DFT results

formula  system  theory  remark  log10 of the rate constant of crossing the barrier in s⁻¹ (100 °C)  log10 of the rate constant of crossing the barrier in s⁻¹ (200 °C)  log10 of the rate constant of crossing the barrier in s⁻¹ (300 °C)  log10 of the rate constant of crossing the barrier in s⁻¹ (400 °C)
amorphous SiO2 with 4.1 OH/nm²  reaction O-H* + O-B(OH)2* → (O)2B(OH)* + H2O (condensation; following O-H* + BCl3 → O-BCl2* + HCl and then O-BCl2* + H2O → O-BCl(OH)* + HCl and then O-BCl(OH)* + H2O → O-B(OH)2* + HCl; the grafted B is bonded to one O of the surface), surface supercell of 1.45 nm²  transition-state theory on ωB97M-V//r2SCAN+rVV10  not checked against measurements; one patch of a glass that a learned potential made  2.1  4.2  5.6  6.5